| Compound | Symmetry | Case | Functional | Remark | Result |
|---|---|---|---|---|---|
| hexagonal TiHf5Zr3 intermetallic | P-62m | - | AM05 | - | density of states within about 0.4 eV of the Fermi level 0.994 states/eV per atom; energy of mixing from TiZr8 and TiHf8 in the P6/mmm structure -13.54 meV/atom |
| tetragonal Ti2NiB2 (titanium nickel boride) | P4/mbm | substitutional Fe impurity at the Ni site, on 1 of 8 sublattice sites | HISS | - | density of states within about 0.4 eV of the Fermi level 0.299 states/eV per atom |
| Ta2AlC MAX phase | P63/mmc | Hg substituting for Al, 1 in 8 | r2SCAN+SOC | - | density of states within about 0.4 eV of the Fermi level 0.313 states/eV per atom |
| orthorhombic InAlBSb3 | Imm2 | neutral Sb antisite on the Al site, 30-atom simulation cell | LDA | - | density of states within about 0.4 eV of the Fermi level 0.230 states/eV per atom |
| PtPd2In | P4/mmm | Au substituting for Pd, 6.25% Au | GGA-PBEsol | - | density of states within about 0.4 eV of the Fermi level 0.733 states/eV per atom |
| tetragonal Sr2Cu3Se2O2 | I4/mmm | neutral native Se interstitial, 36-atom simulation cell | HSE12 | doubtful: a missing or small moment may come from starting with too little spin, or none | density of states within about 0.4 eV of the Fermi level 0.204 states/eV per atom |
| tetragonal Ca2TaPt3Ge4 (calcium tantalum platinum germanide) | P-4m2 | neutral Pt vacancy (5-fold site), 30-atom simulation cell | r2SCAN-L | - | density of states within about 0.4 eV of the Fermi level 0.417 states/eV per atom |
| cubic Ta6AlGe (tantalum aluminum germanide) | Pm-3 | substitutional Sb impurity at the Ge site, on 1 of 4 sublattice sites | r²SCAN | - | density of states within about 0.4 eV of the Fermi level 0.977 states/eV per atom |